{"formula": "NbSe2", "sg": "R-3m", "xc": "optB88-vdW", "remark": "without LO-TO splitting", "highest Γ-point phonon frequency [cm⁻¹]": 292}
{"formula": "SiO2 (silica)", "sg": "#122", "experiment": "SiO2 (amorphous, fused silica): refractive index = 1.45 (visible); SiO2 (phase not stated): electronic permittivity = 2.3 (from n squared); SiO2 (quartz (amethyst), P3121): size of the birefringence = 0.009 (single crystal)", "xc": "LDA", "average high-frequency dielectric constant": 2.237, "direction-averaged n(0)": 1.496, "Δn (ne − no)": 0.004}
{"formula": "Mn2CoAl3", "sg": "#123", "xc": "WC", "D(E) averaged from about 0.2 eV below to about 0.2 eV above EF [states/eV per atom]": 0.447, "spin polarization P close to the Fermi level [%]": -24.24, "largest atomic spin magnetic moment [μB]": 2.324}
{"formula": "CuTa2Sb3", "sg": "P-4m2", "xc": "PET-OMat-S (machine-learned potential)", "remark": "without LO-TO splitting", "highest Γ-point phonon frequency [cm⁻¹]": 191}
{"formula": "B2 ruthenium aluminide", "sg": "#221", "case": "(110) plane strained biaxially by +0.5%", "xc": "rSCAN", "D(E) averaged from about 0.2 eV below to about 0.2 eV above EF [states/eV per atom]": 0.772, "avg. Fermi velocity vF [10⁵ m/s]": 5.719}
{"formula": "HfTaSi2CGe3", "sg": "Cm", "xc": "MACE-MPA-0 (machine-learned potential)", "G_Hill [GPa]": 21.27, "Young's modulus E in the Hill approximation [GPa]": 58.78, "polycrystalline Poisson's ratio ν (Hill average)": 0.382, "longitudinal sound velocity vl (polycrystalline) [km/s]": 3.879, "polycrystalline transverse sound velocity [km/s]": 1.695, "θD^el [K]": 217.0}
{"formula": "Sr2MnSnO6", "sg": "#87", "xc": "WC", "magnetic moment [μB per atom]": 0.30}
{"formula": "BaCdTe2", "sg": "#119", "xc": "WC", "remark": "without LO-TO splitting", "highest Γ-point phonon frequency [cm⁻¹]": 148}